Computed values

Within r2SCAN meta-GGA, Fe1 P1 S1 in No. 14 is found to have a mean atomic volume of 13.0 Å3/atom.
Within r2SCAN meta-GGA, Au1 Nb1 Pd6 in No. 123 is found to have a total magnetic moment per atom of 0.00 Bohr magnetons per atom.
Within r2SCAN meta-GGA, the Hg1 Te3 Zn2(010) surface in No. 9 is found to have a surface formation energy of 0.23 J/m².
Within DFT (PBEsol), Ca1 Co2 P2 in No. 139 is found to have an average transport spin polarization P (phonon scattering only) of -21 %, a phonon-limited current spin polarization P, maximized over direction of 22 %, an abs(mean current spin polarization), e–ph scattering only of 21 % and a ρph(300 K) along the most conductive axis of 14.87 uOhm cm.
Ba2P2Se6 (barium hexaselenohypodiphosphate) in No. 14 was studied in AMSET (on r2SCAN's bands), where its electron mobility (μe) in the PD equals 4.9 cm² V⁻¹ s⁻¹ and its μh (photodiode) equals 2.7 cm² V⁻¹ s⁻¹.
Within TASK, Cd2 Mg1 Te4 Zn1 in No. 82 is found to have an excess of the minimum direct energy gap over Eg (DFT, TASK functional) of 0.00 eV.
Within r2SCAN+U, natisite-type lithium titanium silicate is found to have a rigidity modulus of 69 GPa and a Young modulus of 171 GPa.
Within G₀W₀@r2SCAN, B3 Ni5 in No. 140 is found to have a G0W0 quasiparticle lifetime of electrons 2 eV above the Fermi level of 5.8 fs, an electron inelastic mean free path λ at 2 eV in the G0W0 approximation of 2.2 nm, an electron inelastic mean free path λ at 5 eV in the G0W0 approximation of 0.7 nm, a hot-hole lifetime at 2 eV (G0W0) of 3.2 fs and a hot-hole inelastic mean free path λh at 2 eV from one-shot GW of 0.4 nm.
Al9 Ir3 Pr2 in No. 63 was studied in r2SCAN meta-GGA, where its bulk modulus B0 equals 134 GPa.
Ca4 O5 Zn1 in No. 79 was studied in r2SCAN meta-GGA, where its D_calc equals 3.91 g/cm3, its decomposition energy (negative if stable) equals 60 meV per atom and its atomization energy per atom equals 5.24 eV per atom.
Within r2SCAN meta-GGA, L12 Pt3Ag in Pm-3m is found to have a D_calc of 18.42 g/cm3, a decomposition energy (negative if stable) of 44 meV per atom, an atomization energy per atom of 4.97 eV per atom and a N(EF) of 0.81 per eV per atom.
CaNb2O6 (calcium metaniobate) in No. 63 was studied in MPB, on r2SCAN with the gap of HSE06, where its lower wavelength bound of a waveguide's anomalous-dispersion regime equals 714 nm.
Ni4 O12 P3 in No. 122 was studied in Boltzmann equation in r2SCAN+U, where its coherence fraction κC/κL at 300 K (r2SCAN+U, BTE) equals 8.38 % and its average frequency-normalised phonon broadening at 300 K from r2SCAN+U Boltzmann transport calculations equals 1.47 %.
As1 O5 P1 in No. 19 was studied in HSE06 hybrid DFT, where its electronic dielectric constant equals 2.92, its lowest Γ-point optical vibrational wavenumber equals 50 cm-1 and its ω_max(Γ) with LO–TO splitting equals 1208 cm-1.
cubic perovskite KOsO3 was studied in HSE06 hybrid DFT, where its theoretical smallest direct gap equals 2.20 eV.
Within r2SCAN+DMFT at 600 K with a fixed double counting, Co8 Hf3 Sc1 in No. 160 (remark: with mostly assumed scattering) is found to have an electronic contribution to the thermal conductivity of the paramagnetic phase at 600 K (DMFT) of 21.4 W/(m K).